Within RPBE on rescaled r2SCAN geometries, an unsupported (11-20) film with a thickness of 2.94 nm, made of NTa in #187 (at 300 K, for charge transport in the [0001] direction in a slab of 20 atomic planes) (remark: not checked against measurements) is found to have a width-normalized ballistic conductance of 6.15 G₀/nm, a specific ballistic conductance G_b/A of 0.161 ×10¹⁵ S/m², a ratio of ballistic conductance per cross-sectional area to that of the bulk of 5.74, an electrical conductivity normalized to the bulk value for the same constant relaxation time of 5.60 and a majority-spin fraction of the ballistic conductance of 56 %.

An unsupported (100) film with a thickness of 0.8 nm, made of Al2Au in #225 (5 atomic layers, Al-terminated on both sides, T = 300 K, transport along [001]) was studied in PBEsol on rescaled r2SCAN geometries (remark: not checked against measurements), where its width-normalized ballistic conductance equals 10.3 G₀/nm, its specific ballistic conductance G_b/A equals 0.993 ×10¹⁵ S/m², its ratio of ballistic conductance per cross-sectional area to that of the bulk equals 1.34 and its electrical conductivity normalized to the bulk value for the same constant relaxation time equals 0.937.

Within PBEsol on rescaled r2SCAN geometries, an unsupported (100) film with a thickness of 1.34 nm, made of CTa in #225 (at 300 K, for charge transport in the [011] direction in a slab of 6 atomic planes) (remark: not checked against measurements) is found to have a ballistic conductance per width G/W at -0.2 eV relative to the Fermi level of 16.0 G₀/nm, a ballistic conductance per width G/W at -0.1 eV relative to the Fermi level of 16.6 G₀/nm, a ballistic conductance per width G/W at +0.1 eV relative to the Fermi level of 17.3 G₀/nm and a ballistic conductance per width G/W at +0.2 eV relative to the Fermi level of 18.5 G₀/nm.

Within RPBE on rescaled r2SCAN geometries, a free-standing 0.88 nm thick (110) film of Os2Al3 in I4/mmm (4 atomic layers, 300 K, current along [1-10]) (remark: not checked against measurements) is found to have a width-normalized ballistic conductance of 8.01 G₀/nm, a specific ballistic conductance G_b/A of 0.698 ×10¹⁵ S/m², a ratio of ballistic conductance per cross-sectional area to that of the bulk of 1.25 and an electrical conductivity normalized to the bulk value for the same constant relaxation time of 0.685.

An unsupported (110) film with a thickness of 1.13 nm, made of MoSi2 in #139 (thickness: 5 atomic layers, top-side adsorbate: ordered Cl at 5.6 atoms/nm², temperature: 300 K, transport direction: [1-10]) was studied in DFT (r2SCAN) (remark: not checked against measurements), where its ballistic conductance per width G/W at -0.2 eV relative to the Fermi level equals 4.99 G₀/nm, its ballistic conductance per width G/W at -0.1 eV relative to the Fermi level equals 4.55 G₀/nm, its ballistic conductance per width G/W at +0.1 eV relative to the Fermi level equals 5.48 G₀/nm and its ballistic conductance per width G/W at +0.2 eV relative to the Fermi level equals 5.68 G₀/nm.

An unsupported (110) film with a thickness of 1.83 nm, made of AlTi in #123 (13-layer film with Al termination top and bottom, indexed on the four-atom cell, 300 K, I ∥ [1-10]) was studied in DFT (r2SCAN) (remark: not checked against measurements; magnetic here, unlike the bulk, perhaps spuriously; functionals differ widely on its moments), where its ballistic conductance per width G/W at -0.2 eV relative to the Fermi level equals 13.7 G₀/nm, its ballistic conductance per width G/W at -0.1 eV relative to the Fermi level equals 13.5 G₀/nm, its ballistic conductance per width G/W at +0.1 eV relative to the Fermi level equals 13.8 G₀/nm and its ballistic conductance per width G/W at +0.2 eV relative to the Fermi level equals 15.1 G₀/nm.

A free-standing 2.92 nm thick (110) film of PtAl2 in Fm-3m (14 atomic layers, 300 K, current along [001]) was studied in PBEsol + non-self-consistent spin-orbit coupling on rescaled r2SCAN geometries (remark: not checked against measurements), where its ballistic conductance per width G/W at -0.2 eV relative to the Fermi level equals 22.4 G₀/nm, its ballistic conductance per width G/W at -0.1 eV relative to the Fermi level equals 21.9 G₀/nm, its ballistic conductance per width G/W at +0.1 eV relative to the Fermi level equals 20.6 G₀/nm and its ballistic conductance per width G/W at +0.2 eV relative to the Fermi level equals 20.7 G₀/nm.

Within PBEsol + non-self-consistent spin-orbit coupling on rescaled r2SCAN geometries, a free-standing 5.12 nm thick (111) film of Ir in Fm-3m (23 atomic layers, 300 K, current along [1-21]) (remark: not checked against measurements) is found to have a width-normalized ballistic conductance of 106 G₀/nm, a specific ballistic conductance G_b/A of 1.61 ×10¹⁵ S/m², a ratio of ballistic conductance per cross-sectional area to that of the bulk of 0.837 and an electrical conductivity normalized to the bulk value for the same constant relaxation time of 0.733.